Computed values

According to rev-vdW-DF2, Cl atom transfer from adsorbed SiClF to the Si-terminated (112) surface of tetragonal MoSi₂, leaving SiF* has a breaking Si-Cl bond distance at the TS of 2.33 Å, a TS imaginary mode frequency with a frozen slab (absolute value) of 54 cm-1, a net QTAIM charge on the adsorbate in the transition state of -0.37 e and a zero-point vibrational energy correction to the forward reaction barrier of -0.02 eV. According to rev-vdW-DF2, the formation of SiClN(C(CH₃)(NCH(CH₃)₂))(CH(CH₃)₂)* and Cl* from SiCl₂N(C(CH₃)(NCH(CH₃)₂))(CH(CH₃)₂)* on the NiSi₂(111) surface terminated by Si atoms has a breaking Si-Cl bond distance at the TS of 2.46 Å, a TS imaginary mode frequency with a frozen slab (absolute value) of 73 cm-1, a net QTAIM charge on the adsorbate in the transition state of -0.49 e and a zero-point vibrational energy correction to the forward reaction barrier of 0.01 eV. According to rev-vdW-DF2, splitting of chemisorbed SiCl₂CH₂CHCH₂ into adsorbed SiClCH₂CHCH₂ and a chlorine adatom on Si-terminated CoSi₂(111) has a breaking Si-Cl bond distance at the TS of 2.84 Å, a TS imaginary mode frequency with a frozen slab (absolute value) of 86 cm-1, a net QTAIM charge on the adsorbate in the transition state of -1.25 e and a zero-point vibrational energy correction to the forward reaction barrier of -0.03 eV. According to rev-vdW-DF2, the surface step SiClOC(CH₃)(CHC(CH₃)(O))* → SiOC(CH₃)(CHC(CH₃)(O))* + Cl* on the Ni/Si-terminated NiSi(111) surface has a breaking Si-Cl bond distance at the TS of 2.45 Å, a TS imaginary mode frequency with a frozen slab (absolute value) of 65 cm-1, a net QTAIM charge on the adsorbate in the transition state of -2.68 e and a zero-point vibrational energy correction to the forward reaction barrier of -0.02 eV. According to rev-vdW-DF2, dissociation of adsorbed Si₂Cl₆ into SiCl₂SiCl₃* and Cl* on Si-terminated C54 TiSi₂(111) has a breaking Si-Cl bond distance at the TS of 2.34 Å, a TS imaginary mode frequency with a frozen slab (absolute value) of 42 cm-1, a net QTAIM charge on the adsorbate in the transition state of -0.54 e and a zero-point vibrational energy correction to the forward reaction barrier of -0.03 eV. According to rev-vdW-DF2, SiClN(CH₃)₂* -> SiN(CH₃)₂* + Cl* on IrSi(011) with Si termination, in the b < a < c setting has a breaking Si-Cl bond distance at the TS of 2.51 Å, a TS imaginary mode frequency with a frozen slab (absolute value) of 90 cm-1, a net QTAIM charge on the adsorbate in the transition state of -0.12 e and a zero-point vibrational energy correction to the forward reaction barrier of -0.03 eV. According to rev-vdW-DF2, SiCl₄* → SiCl₃* + Cl* on Ru/Si-terminated RuSi(110) with the CsCl structure (remark: DFT didn't follow the whole path) has a breaking Si-Cl bond distance at the TS of 2.15 Å, a TS imaginary mode frequency with a frozen slab (absolute value) of 136 cm-1, a net QTAIM charge on the adsorbate in the transition state of -0.20 e and a zero-point vibrational energy correction to the forward reaction barrier of -0.03 eV. At the rev-vdW-DF2 level, the splitting of adsorbed SiH₂Cl into adsorbed SiH₂ and one chlorine adatom on the silicon-terminated (210) face of TiSi (axis lengths b < c < a) shows a breaking Si-Cl bond distance at the TS of 2.75 Å, a TS imaginary mode frequency with a frozen slab (absolute value) of 98 cm-1, a net QTAIM charge on the adsorbate in the transition state of -0.78 e and a zero-point vibrational energy correction to the forward reaction barrier of -0.02 eV.